According to r²SCAN, Cs$_2$Sn$_2$Cl$_5$I [Amm2] (biaxially strained by -2% in the (001) plane) has a lowest optical phonon frequency at Γ (imaginary shown as negative) of 13.19 cm-1.

At the r²SCAN level, CdSn$_3$Se$_4$ [P4/mmm] shows a lowest optical phonon frequency at Γ (imaginary shown as negative) of -34.83 cm-1.

According to PBEsol, Hf$_3$MoRu$_2$ [P4/mmm] has a lowest optical phonon frequency at Γ (imaginary shown as negative) of 75.65 cm-1, a ρ$_{ph}$(300 K) in the ab plane of 11.06 micro-ohm cm, a c-axis electron-phonon resistivity at 300 K of 16.25 micro-ohm cm, an electron-phonon coupling parameter of 0.365 and an electron mean free path at 300 K of 10.02 nm.

According to PET-OMat-S (machine-learned potential), Co$_6$ZnGaGe$_4$ [P6/mmm] has a lowest optical phonon frequency at Γ (imaginary shown as negative) of 82.62 cm-1.

According to GFN1-xTB (tight binding), In$_5$NP$_4$ [I-4] has a lowest optical phonon frequency at Γ (imaginary shown as negative) of 64.81 cm-1.

According to PBEsol, BaNiBiO6 [P312] has a lowest optical phonon frequency at Γ (imaginary shown as negative) of 84.15 cm-1.

According to PBEsol, In$_2$AlAsSb$_2$ [P3m1] has a lowest optical phonon frequency at Γ (imaginary shown as negative) of 24.05 cm-1.

According to PBEsol, zinc-blende ZnSe (-1.5% [001] uniaxial strain) has a lowest optical phonon frequency at Γ (imaginary shown as negative) of 209.1 cm-1.

At the r²SCAN level, Al$_3$As$_2$Sb [Imm2] shows a lowest optical phonon frequency at Γ (imaginary shown as negative) of 81.57 cm-1.

According to r²SCAN, RaSnF6 [R-3] (at 6 GPa) has a lowest optical phonon frequency at Γ (imaginary shown as negative) of 108.3 cm-1, an average high-frequency dielectric constant of 2.452, an orientationally averaged refractive index in the long-wavelength limit of 1.566 and a signed birefringence (n$_ε$ − n$_ω$) of 0.029.

At the PBEsol level, Ca2Sn3O8 [C2/m] (+1% uniaxial strain along [010]) shows a lowest optical phonon frequency at Γ (imaginary shown as negative) of 116.3 cm-1, an average high-frequency dielectric constant of 3.769 and an orientationally averaged refractive index in the long-wavelength limit of 1.941.

According to HSE06, YSO [Cmce] has a lowest optical phonon frequency at Γ (imaginary shown as negative) of 120.2 cm-1.

According to HSE06, Sc3Al2AgSe8 [R3m] has a lowest optical phonon frequency at Γ (imaginary shown as negative) of 49.60 cm-1.

According to r2SCAN+rVV10, CuZnSb [Cmcm] (on the lattice of CuZnBi) has a lowest optical phonon frequency at Γ (imaginary shown as negative) of 56.83 cm-1.

According to PBEsol, Sc$_3$Pd$_2$Ga$_3$Si [P-62m] has a lowest optical phonon frequency at Γ (imaginary shown as negative) of 106.2 cm-1.

At the SevenNet-0+D3(BJ) (machine-learned potential) level, HgAlAsSe [R3m] shows a lowest optical phonon frequency at Γ (imaginary shown as negative) of 44.64 cm-1.